Computed values

| compound | symmetry | method | colour CIELAB (L*) | colour CIELAB (a*) | colour CIELAB (b*) | colour CIELAB (C*) |
|---|---|---|---|---|---|---|
| Lu₆Zn₂₃ | Fm3̄m | r2SCAN | 83 | -1 | 1 | 2 |
| SrNiGa₆ | P4/mmm | r2SCAN | 78 | 3 | -3 | 5 |
| SrMg2RuGa | P4/mmm | r2SCAN | 69 | -2 | 6 | 6 |
| Pd4CuTe | Cmcm | r2SCAN | 82 | -1 | 6 | 7 |